First-principles data

[r2SCAN, for the best-conducting or the mean polarisation] AuY3O [#63] (remark: above a zero of ε1 at 1.22 eV that is too damped to count): lowest plasmon energy for the most conductive or the average polarisation = 12.68 eV
[r2SCAN+rVV10, for the best-conducting or the mean polarisation] CuSmAsO [#129]: lowest plasmon energy for the most conductive or the average polarisation = 1.61 eV
[r2SCAN, for the best-conducting or the mean polarisation] Sn2GaTa5 [#140] (remark: above a zero of ε1 at 0.98 eV that is too damped to count): lowest plasmon energy for the most conductive or the average polarisation = 20.24 eV
[r2SCAN, for the best-conducting or the mean polarisation] Al7MgCu24S32 [#35]: lowest plasmon energy for the most conductive or the average polarisation = 2.04 eV
[r2SCAN, for the best-conducting or the mean polarisation] TiW2Re [F-43m] (remark: above a zero of ε1 at 1.92 eV that is too damped to count): lowest plasmon energy for the most conductive or the average polarisation = 15.87 eV
[r2SCAN, for the best-conducting or the mean polarisation] SnAl2Cu13S16 [#121]: lowest plasmon energy for the most conductive or the average polarisation = 1.96 eV
[r2SCAN+rVV10, for the best-conducting or the mean polarisation] NdPrTe2 [#166] (remark: above a zero of ε1 at 2.10 eV that is too damped to count): lowest plasmon energy for the most conductive or the average polarisation = 10.32 eV
[r2SCAN, for the best-conducting or the mean polarisation] Al3Ca [#166]: lowest plasmon energy for the most conductive or the average polarisation = 13.66 eV